4Hb-tantalum diselenide (space group P63/mmc), Cl atom occupying a Se lattice site (site 1 of 2), 1 out of 24 / PET-OMAD-S (machine-learned potential) (remark: doubtful: it includes the strain energy of another functional's geometry) / substitutional energy: -0.77 eV
Ga3BAs4 (space group P1), Si atom occupying a B lattice site, 1 out of 4 / DFT-LDA (remark: doubtful: it includes the strain energy of another functional's geometry) / substitutional energy: -0.33 eV
MgAg2GeO4 (space group I-4), Ga atom occupying a Mg lattice site, 1 out of 4 / r2SCAN+D3(BJ)-ATM (remark: doubtful: it includes the strain energy of another functional's geometry) / substitutional energy: 2.01 eV
orthorhombic barium orthosilicate, In atom occupying a Si lattice site, 1 out of 4 / r2SCAN+rVV10 / substitutional energy: 8.51 eV
PdGa5 (space group I4/mcm), Ni atom occupying a Pd lattice site, 1 out of 4 / MS1 (remark: doubtful: it includes the strain energy of another functional's geometry) / substitutional energy: 0.54 eV
Fe2CoGe (space group F-43m), Si substituting for Ge, 1 in 8 / DFT (PBEsol) / substitutional energy: -0.87 eV
delafossite copper aluminum oxide (space group R-3m), Br atom occupying an O lattice site, 1 out of 14 / r2SCAN+D3(BJ)-ATM / substitutional energy: 6.83 eV
strontium titanate (SrTiO3) (space group Imma), Sb atom occupying a Ti lattice site, 1 out of 6 / hybrid DFT (HSE06) (remark: doubtful: it includes the strain energy of another functional's geometry) / substitutional energy: 6.99 eV
chalcopyrite copper indium telluride, Hf atom occupying an In lattice site, 1 out of 8 / r2SCAN+rVV10 (remark: doubtful: it includes the strain energy of another functional's geometry) / substitutional energy: 0.53 eV
CdZn2STe2 (space group Imm2), Br substituting for S, 1 in 5 / AM05 (remark: doubtful: it includes the strain energy of another functional's geometry) / substitutional energy: 0.92 eV
HfCrAs (space group P31m), Mo atom occupying a Cr lattice site, 1 out of 9 / hybrid DFT (HSE06) / substitutional energy: -1.13 eV
YRh4Si2 (space group P42/mnm), Ga substituting for Si, 1 in 8 / optB88-vdW (remark: doubtful: it includes the strain energy of another functional's geometry) / substitutional energy: 0.86 eV